First-principles data

RPBE ΔSCF on r2SCAN+rVV10 geometries run on bare (110)-oriented tantalum surface, surface Ta atom (bonded to 10 Ta, and to As of the adsorbate; 0.1 Å above the adsorbate-free surface's top heavy atom) beside reacted AsH3 (split into As (on Ta) and 3 × H (on Ta)), 0.81 nm⁻² coverage (remark: its lab check passed, but had no case like this; other products may be lower) finished: Ta 4f7/2 core-level binding energy relative to EF (calibrated against one experimental peak) = 22.05 eV, Ta 4f7/2 BE shift from the substrate signal = 0.48 eV